Calculated properties

## Sr3SeTe2 (space group P-6m2, No. 187), neutral Se vacancy defect (VSe), pure-element reservoirs, 24-atom supercell
PET-OMat-S+D3(BJ) (machine-learned potential) results
formation energy: 4.81 eV

## ZrSiC2 (space group R3m, No. 160), Ga dopant on a Si site (GaSi), 1-in-7 replacement
AM05 results
remark: doubtful: it includes the strain energy of another functional's geometry
substitution energy: 1.62 eV